Calculated properties

| Compound | Space group | Theory | Formation energy [eV/atom] |
|---|---|---|---|
| Ag3Li3I5Br | P3m1 | SevenNet-l3i5 (machine-learned potential) | -0.80 |